Calculations on Si,Ti-codoped polar orthorhombic ZrO₂ (Pca2₁) with 3.12% Si and 3.12% Ti on the cation sites (zero external stress, one special quasi-random Zr₃₀SiTiO₆₄ cell, domain-wall-free switching with interchange of the spacer and polar layers) with r²SCAN+rVV10 (remark: not checked against measurements; the polar phase is strongly distorted; the path passes a structure below both polar states) yield a transition-state energy for polarization switching, relative to the initial polar state of 0.7 meV per formula unit. With r2SCAN, we obtain for Be_{Si}–P_{C} in 4H-silicon carbide (4H polytype, charge +1, on the Si site with 4 C at 1.89 to 1.90 Å and the C site with 4 Si at 1.89 Å, atom: Be with 3 C at 1.79 to 1.85 Å and 1 P at 2.13 Å, part of the defect) (remark: the ground state's spin is unsure) a Be Bader charge q (ground state) of 1.62 e. With r²SCAN+rVV10//rev-vdW-DF2, we obtain for Zr(CH₃C(CH₂)CH₃)Cl₃(ads) → ZrCl₃(ads) + CH₃C(CH₂)CH₃(ads) on D0₂₃ ZrAl₃(110) (Al-terminated) (remark: the same calculation in rev-vdW-DF2 missed its lab check) an activation barrier relative to the adsorbed reactant of 1.34 eV. Calculations on Mg_{Hf}–V_{O} in HZO [Pc, #7] (ordered phase of the alloy, minimum-energy defect configuration at each q) with r2SCAN (remark: its two charges lie on unlike sites or axes; not checked against measurements) yield a transition level ε(-/2-) measured from the VBM of 3.72 eV, a pressure coefficient of the (-1/-2) charge transition level with respect to the valence band edge of -10 meV/GPa and a d(EC − ET)/dp, -1/-2 level of 23 meV/GPa. Calculations on the band of the umbrella of CH3 bonded to Ir (one mode per cell) at the reacting site after the step GaMe3 → GaMe2* + Me* on bare Ir(111) (1.0 nm² cell) with r²SCAN+rVV10 (remark: not checked against measurements; the product may have lower forms) yield an IR intensity per cell with the field normal to the surface of 0.0 km/mol. With rev-vdW-DF2//r²SCAN+rVV10, we obtain for the ligand transfer F* + SiHCl(CH3)2 → H* + SiFCl(CH3)2, which hands H to a top Li atom (originally bonded to 5 F) on (100) LiF surface (surface unit cell of 1.18 nm²) (remark: r2SCAN+rVV10 missed its lab check on barriers; a lower path may exist; a surface atom is also pulled from its site; the saddle may be that of another motion) an activation energy from the adsorbed state of 2.69 eV, a saddle-point energy relative to the separated reactants of 2.43 eV and a reverse activation barrier relative to the adsorbed products of 0.14 eV. Calculations on the open step edge parallel to [11-2] between (111) terraces of cubic nickel [Fm-3m, #225] (obtained from the unreconstructed stepped (465) surface with single-layer steps and 12.2 Å terraces) with PBEsol (remark: such dipoles came out smaller than the few measured ones) yield a step dipole moment per repeat unit (positive when it reduces the work function) of 0.325 D. Calculations on Mo on Zn's site in wurtzite ZnO [P63mc] (charge +3, spin 1/2, about Cs symmetry) with PBEsol on HSE06 geometries yield a total spin population on the Mo atoms of 0.73 electrons, a total spin population on the O atoms of 0.21 electrons and a total spin population on the Zn atoms of 0.06 electrons.